DFT results

## trigonal MoHfPaO6 (P-31c)
r2SCAN+U results
Bader partial charge averaged over Pa sites: 2.93 e
Bader partial charge averaged over Hf sites: 2.67 e
Bader partial charge averaged over Mo sites: 2.05 e
Bader partial charge averaged over O sites: -1.28 e

## LaAcNb2O8 (I-4)
DFT-r2SCAN results
number of electrons in occupied 5f states per Ac atom: 0.4
mean energy of the filled actinium 5f states measured from the valence band edge: -1.79 eV
number of electrons in occupied 4d states per Nb atom: 2.6
mean energy of the filled niobium 4d states measured from the valence band edge: -2.93 eV
number of electrons in occupied 2p states per O atom: 4.8
mean energy of the filled oxygen 2p states measured from the valence band edge: -1.74 eV

## C16H19I3N2 (C2/m)
r2SCAN+rVV10 results
enthalpy of formation: -0.06 eV/atom

## K4Ce3ZrS8 (R-3m)
DFT-HSE06 results
calculated electronic band gap: 0.32 eV

## monoclinic Sn2CeNa3Se6 (C2/m)
r2SCAN+rVV10 results
magnitude of the spin contribution to the cerium magnetic moment in the presence of SOC: 0.27 Bohr magnetons

## La3Ir2Ga4 (C2/m)
DFT-r2SCAN results
electronic DOS at the Fermi energy: 0.62 per eV per atom

## tetragonal Zn3MnSc4 (P4/mmm)
DFT-r2SCAN results
volume magnetization μ_0M: 0.22 T
Fermi-level spin polarization: -27 %

## triclinic C15H15NO4S (P-1)
r2SCAN+rVV10 results
mean Bader atomic volume of carbon: 10.4 Å³
mean Bader atomic volume of hydrogen: 6.2 Å³
mean Bader atomic volume of oxygen: 16.7 Å³
mean Bader atomic volume of nitrogen: 13.3 Å³
mean Bader atomic volume of sulfur: 5.6 Å³

## tetragonal InTiPd2 (P4/mmm)
DFT-r2SCAN results
stiffness matrix element C11: 183 GPa
stiffness matrix element C12: 145 GPa
stiffness matrix element C13: 114 GPa
stiffness matrix element C33: 175 GPa
stiffness matrix element C44: 50.1 GPa
stiffness matrix element C66: 78.4 GPa

## tetragonal WCs4F10 (I4)
DFT-r2SCAN results
enthalpy of formation: -2.98 eV/atom

## rhombohedral RbLi3N4O12 (R32)
DFT-HSE06 results
calculated minimum direct band gap: 4.74 eV
calculated band-gap energy (incl. SOC): 4.74 eV

## Pd3P (Pnma)
DFT-r2SCAN results
electronic DOS at the Fermi energy: 0.32 per eV per atom